With DFT (PBEsol), we obtain for orthorhombic GaO₄Ta (space group Pnc2) a heat of formation of -2.48 eV per atom. With r2SCAN meta-GGA, we obtain for rhombohedral CaGeTe₂ (space group R3̄m) a calculated widest DOS gap near the Fermi level EF of 1.789 eV and a calculated E_gap (HOMO-LUMO) of 1.789 eV. Calculations on a neutral Pt vacancy (V_Pt) (4-fold site) in tetragonal Ge₄PdPt₃Y₂ (space group P4̄m2) (30-atom simulation cell) with HSE06 hybrid DFT yield a density of states within about 0.4 eV of the Fermi energy of 0.401 states/eV per atom. With vdW-DF-C09, we obtain for a neutral S vacancy (V_S) in trigonal Pt₂S₂Se₄Ti (space group P3̄m1) (36-atom simulation cell) a density of states within about 0.4 eV of the Fermi energy of 0.335 states/eV per atom. Calculations on an ultrathin sheet of trigonal CI₂Y₂ (space group P3̄m1) (layer count 3) with HSE06+D3 yield an E_vac − E_CBM of 4.44 eV. With HSE06 hybrid DFT, we obtain for the tetragonal Cl₄KTl (001) surface (space group I4₁/a) (7.5-Å-thick slab) an ionization potential (IP) of 8.65 eV. Calculations on a sheet of NiSe (space group P-3m1) (4 layers) with HSE06 hybrid DFT yield a density of states within about 0.2 eV of the Fermi energy of 0.583 states/eV per atom. With HSE06 hybrid DFT, we obtain for monoclinic FeNi₈Pt₂ (space group C2/m) a calculated electronic band gap of 0.00 eV.